First-principles data

compound & space group & case & functional & result \\
\hline
YZrBi & I4/mmm & - & r2SCAN & volume 26.6 Å³/atom \\
In5AsSb4 & R-3m & (11-20) surface, 6.3 Å film & PBEsol & surface energy 0.50 J/m2 \\